Simulation summary

Within r²SCAN+rVV10, a Se atom (bonded to 4 Mo of the surface) of reacted H2Se (split into Se (on Mo) and 2 × H (on Mo)) on clean (110) surface of molybdenum (coverage = 0.89/nm2) (remark: other products may be lower) is found to have a minimum Se–Mo bond distance to the substrate of 2.52 Å, a largest Se(adsorbate)–Mo(surface) bond distance of 2.85 Å and a height above the topmost non-hydrogen atom of the adsorbate-free surface of 1.9 Å.